Relaxed structures from a DFT study of the gas-phase abstraction In(CH3)3 + O → In(CH2)(CH3)2 + OH

They can include metastable forms and fragments. Learned potentials proposed many of the starting structures.

The products' complex (3 C, 9 H, 1 In and 1 O atoms, triplet), relaxed in ωB97X-D3(BJ):
14
pbc="F F F"
In -0.579 -0.265 0.317
C 0.742 -1.933 0.437
H 0.218 -2.801 0.865
H 1.129 -2.216 -0.553
H 1.586 -1.681 1.096
C 1.474 1.319 -0.592
H 0.855 1.835 -1.33
H 1.575 1.739 0.412
H 2.172 0.548 -0.928
C -2.142 0.268 -1.01
H -2.495 -0.37 -1.83
H -1.261 1.506 2.026
H -2.718 1.197 -0.903
O -0.555 0.853 1.993

The reactants' complex (3 C, 9 H, 1 In and 1 O atoms, triplet), relaxed in ωB97X-D3(BJ):
14
pbc="F F F"
In -0.305 0.05 0.688
C 0.689 -1.806 1.052
H 0.188 -2.35 1.868
H 0.682 -2.443 0.156
H 1.731 -1.619 1.352
C 1.416 0.89 -1.219
H 0.669 1.147 -1.975
H 1.8 1.674 -0.562
H 1.975 -0.043 -1.321
C -2.07 0.659 -0.351
H -2.961 0.448 0.26
H -2.034 1.741 -0.547
H -2.172 0.124 -1.307
O 0.391 1.527 1.907
